{"compound": "Y₂ZnAl", "space_group": "P4/mmm", "method": "DFT-HSE06", "elastic stiffness coefficient c13 [GPa]": 48.18, "elastic stiffness coefficient c33 [GPa]": 101.5, "elastic stiffness coefficient c44 [GPa]": 66.30, "Voigt-Reuss-Hill Poisson ratio ν_VRH": 0.215, "longitudinal wave velocity of the polycrystalline aggregate [km s⁻¹]": 5.079, "v_t (polycrystal) [km s⁻¹]": 3.062}
{"compound": "Ca₂AuN", "space_group": "R3m", "method": "DFT-PBEsol", "elastic stiffness coefficient c13 [GPa]": 38.52, "elastic stiffness coefficient c33 [GPa]": 114.9, "elastic stiffness coefficient c44 [GPa]": 31.10, "Voigt-Reuss-Hill Poisson ratio ν_VRH": 0.284, "longitudinal wave velocity of the polycrystalline aggregate [km s⁻¹]": 4.091, "v_t (polycrystal) [km s⁻¹]": 2.248}
{"compound": "CaCu₃", "space_group": "R-3m", "method": "DFT-PBEsol", "elastic stiffness coefficient c13 [GPa]": 24.57, "elastic stiffness coefficient c33 [GPa]": 85.46, "elastic stiffness coefficient c44 [GPa]": 16.48, "intraband plasma frequency ω_p (isotropic average) [eV]": 6.133, "ω_p (basal plane) [eV]": 6.891, "bare c-axis plasma frequency ω_p,c [eV]": 4.228}
{"compound": "Na2Mg2PSb", "space_group": "P4mm", "method": "DFT-PBEsol", "elastic stiffness coefficient c13 [GPa]": 18.80, "elastic stiffness coefficient c33 [GPa]": 61.91, "elastic stiffness coefficient c44 [GPa]": 15.09, "Voigt-Reuss-Hill Poisson ratio ν_VRH": 0.256, "longitudinal wave velocity of the polycrystalline aggregate [km s⁻¹]": 4.571, "v_t (polycrystal) [km s⁻¹]": 2.618}
{"compound": "BaTiN₂", "space_group": "I-42d", "method": "DFT-PBEsol", "elastic stiffness coefficient c13 [GPa]": 81.75, "elastic stiffness coefficient c33 [GPa]": 100.7, "elastic stiffness coefficient c44 [GPa]": 36.46, "Voigt-Reuss-Hill Poisson ratio ν_VRH": 0.349, "longitudinal wave velocity of the polycrystalline aggregate [km s⁻¹]": 5.279, "v_t (polycrystal) [km s⁻¹]": 2.542}
{"compound": "ordered Cs₀.₅K₀.₅LiTe", "space_group": "P-3m1", "method": "DFT-PBEsol", "elastic stiffness coefficient c13 [GPa]": 14.42, "elastic stiffness coefficient c33 [GPa]": 25.66, "elastic stiffness coefficient c44 [GPa]": 12.52, "Voigt-Reuss-Hill Poisson ratio ν_VRH": 0.246, "longitudinal wave velocity of the polycrystalline aggregate [km s⁻¹]": 2.982, "v_t (polycrystal) [km s⁻¹]": 1.731}
{"compound": "NaAgTe", "space_group": "P4/nmm", "method": "DFT-PBEsol", "elastic stiffness coefficient c13 [GPa]": 24.38, "elastic stiffness coefficient c33 [GPa]": 49.57, "elastic stiffness coefficient c44 [GPa]": 11.04, "Voigt-Reuss-Hill Poisson ratio ν_VRH": 0.327, "longitudinal wave velocity of the polycrystalline aggregate [km s⁻¹]": 2.953, "v_t (polycrystal) [km s⁻¹]": 1.496}
{"compound": "RbAgTe", "space_group": "P-6m2", "method": "DFT-PBEsol", "elastic stiffness coefficient c13 [GPa]": 8.93, "elastic stiffness coefficient c33 [GPa]": 30.12, "elastic stiffness coefficient c44 [GPa]": 10.11, "Voigt-Reuss-Hill Poisson ratio ν_VRH": 0.267, "longitudinal wave velocity of the polycrystalline aggregate [km s⁻¹]": 2.989, "v_t (polycrystal) [km s⁻¹]": 1.686}
{"compound": "Zr₂TiCu", "space_group": "P4/mmm", "method": "DFT (LDA)", "elastic stiffness coefficient c13 [GPa]": 112.2, "elastic stiffness coefficient c33 [GPa]": 161.6, "elastic stiffness coefficient c44 [GPa]": 70.02, "Voigt-Reuss-Hill Poisson ratio ν_VRH": 0.336, "longitudinal wave velocity of the polycrystalline aggregate [km s⁻¹]": 5.201, "v_t (polycrystal) [km s⁻¹]": 2.586}
{"compound": "Ir2GaAl", "space_group": "P4/mmm", "method": "BEEF-vdW", "elastic stiffness coefficient c13 [GPa]": 203.4, "elastic stiffness coefficient c33 [GPa]": 234.6, "elastic stiffness coefficient c44 [GPa]": 89.56, "intraband plasma frequency ω_p (isotropic average) [eV]": 4.574, "ω_p (basal plane) [eV]": 4.637, "bare c-axis plasma frequency ω_p,c [eV]": 4.445}
{"compound": "VRuCu₂", "space_group": "P4/mmm", "method": "DFT-PBEsol", "elastic stiffness coefficient c13 [GPa]": 165.1, "elastic stiffness coefficient c33 [GPa]": 296.7, "elastic stiffness coefficient c44 [GPa]": 126.1, "Voigt-Reuss-Hill Poisson ratio ν_VRH": 0.346}
{"compound": "RuAgZn2", "space_group": "P4/mmm", "method": "DFT-HSE06", "elastic stiffness coefficient c13 [GPa]": 121.7, "elastic stiffness coefficient c33 [GPa]": 194.1, "elastic stiffness coefficient c44 [GPa]": 102.0, "Voigt-Reuss-Hill Poisson ratio ν_VRH": 0.292, "longitudinal wave velocity of the polycrystalline aggregate [km s⁻¹]": 5.001, "v_t (polycrystal) [km s⁻¹]": 2.711}
{"compound": "WRh₂Al", "space_group": "P4/mmm", "method": "DFT-HSE06", "elastic stiffness coefficient c13 [GPa]": 177.0, "elastic stiffness coefficient c33 [GPa]": 429.1, "elastic stiffness coefficient c44 [GPa]": 183.8, "Voigt-Reuss-Hill Poisson ratio ν_VRH": 0.251, "longitudinal wave velocity of the polycrystalline aggregate [km s⁻¹]": 6.243, "v_t (polycrystal) [km s⁻¹]": 3.602}
{"compound": "aluminum monoxycarbide", "space_group": "P-4m2", "method": "DFT-PBEsol", "elastic stiffness coefficient c13 [GPa]": 123.3, "elastic stiffness coefficient c33 [GPa]": 158.8, "elastic stiffness coefficient c44 [GPa]": 133.9, "Voigt-Reuss-Hill Poisson ratio ν_VRH": 0.252, "longitudinal wave velocity of the polycrystalline aggregate [km s⁻¹]": 9.527, "v_t (polycrystal) [km s⁻¹]": 5.484}
{"compound": "ordered W₀.₅Mo₀.₅Pt", "space_group": "P4/mmm", "method": "DFT-PBEsol", "elastic stiffness coefficient c13 [GPa]": 217.2, "elastic stiffness coefficient c33 [GPa]": 501.9, "elastic stiffness coefficient c44 [GPa]": 205.4, "intraband plasma frequency ω_p (isotropic average) [eV]": 6.334, "ω_p (basal plane) [eV]": 6.716, "bare c-axis plasma frequency ω_p,c [eV]": 5.490}
{"compound": "Ta₂AuAl", "space_group": "P4/mmm", "method": "DFT-HSE06", "elastic stiffness coefficient c13 [GPa]": 134.7, "elastic stiffness coefficient c33 [GPa]": 275.6, "elastic stiffness coefficient c44 [GPa]": 120.6, "Voigt-Reuss-Hill Poisson ratio ν_VRH": 0.313, "longitudinal wave velocity of the polycrystalline aggregate [km s⁻¹]": 4.506, "v_t (polycrystal) [km s⁻¹]": 2.349}
{"compound": "NiGa₂Se₄", "space_group": "P-42m", "method": "DFT-PBEsol", "elastic stiffness coefficient c13 [GPa]": 35.15, "elastic stiffness coefficient c33 [GPa]": 59.16, "elastic stiffness coefficient c44 [GPa]": 27.36, "maximum site-projected spin moment [μ_B]": 0.908, "Voigt-Reuss-Hill Poisson ratio ν_VRH": 0.300, "longitudinal wave velocity of the polycrystalline aggregate [km s⁻¹]": 3.615}
{"compound": "ZnSiN2", "space_group": "R3m", "method": "DFT-PBEsol", "elastic stiffness coefficient c13 [GPa]": 97.01, "elastic stiffness coefficient c33 [GPa]": 371.0, "elastic stiffness coefficient c44 [GPa]": 76.86, "Voigt-Reuss-Hill Poisson ratio ν_VRH": 0.286, "longitudinal wave velocity of the polycrystalline aggregate [km s⁻¹]": 8.014, "v_t (polycrystal) [km s⁻¹]": 4.385}
{"compound": "Fe₅In", "space_group": "P-3m1", "method": "DFT-PBEsol", "elastic stiffness coefficient c13 [GPa]": 88.23, "elastic stiffness coefficient c33 [GPa]": 268.2, "elastic stiffness coefficient c44 [GPa]": 65.09, "maximum site-projected spin moment [μ_B]": 2.447, "Voigt-Reuss-Hill Poisson ratio ν_VRH": 0.323, "longitudinal wave velocity of the polycrystalline aggregate [km s⁻¹]": 5.389}
{"compound": "BaCuIn", "space_group": "P-6m2", "method": "DFT-PBEsol", "elastic stiffness coefficient c13 [GPa]": 28.65, "elastic stiffness coefficient c33 [GPa]": 38.30, "elastic stiffness coefficient c44 [GPa]": 15.43, "intraband plasma frequency ω_p (isotropic average) [eV]": 4.639, "ω_p (basal plane) [eV]": 4.774, "bare c-axis plasma frequency ω_p,c [eV]": 4.357}
{"compound": "MgHf₂Zr", "space_group": "P4mm", "method": "DFT-PBEsol", "elastic stiffness coefficient c13 [GPa]": 63.08, "elastic stiffness coefficient c33 [GPa]": 91.56, "elastic stiffness coefficient c44 [GPa]": 61.45, "intraband plasma frequency ω_p (isotropic average) [eV]": 3.996, "ω_p (basal plane) [eV]": 4.168, "bare c-axis plasma frequency ω_p,c [eV]": 3.627}
{"compound": "YGaN₂", "space_group": "P-4m2", "method": "DFT-PBEsol", "elastic stiffness coefficient c13 [GPa]": 118.9, "elastic stiffness coefficient c33 [GPa]": 171.4, "elastic stiffness coefficient c44 [GPa]": 26.46, "Voigt-Reuss-Hill Poisson ratio ν_VRH": 0.390, "longitudinal wave velocity of the polycrystalline aggregate [km s⁻¹]": 5.795, "v_t (polycrystal) [km s⁻¹]": 2.464}
{"compound": "Pb2Bi2STe4", "space_group": "R3m", "method": "rVV10", "elastic stiffness coefficient c13 [GPa]": 23.65, "elastic stiffness coefficient c33 [GPa]": 42.21, "elastic stiffness coefficient c44 [GPa]": 4.23, "Voigt-Reuss-Hill Poisson ratio ν_VRH": 0.380}
{"compound": "YTaN₂", "space_group": "R-3m", "method": "DFT-HSE06", "elastic stiffness coefficient c13 [GPa]": 170.4, "elastic stiffness coefficient c33 [GPa]": 463.2, "elastic stiffness coefficient c44 [GPa]": 187.2, "Voigt-Reuss-Hill Poisson ratio ν_VRH": 0.247, "longitudinal wave velocity of the polycrystalline aggregate [km s⁻¹]": 6.767, "v_t (polycrystal) [km s⁻¹]": 3.922}